First-principles data

AlCa$_{2}$GaO$_{5}$ [#8] was studied in SCAN+rVV10, where its ΔH$_{mix}$ relative to Ca$_{2}$Al$_{2}$O$_{5}$ (Fmmm) and Ca$_{2}$Ga$_{2}$O$_{5}$ (Fmmm) equals 0.826 meV per atom.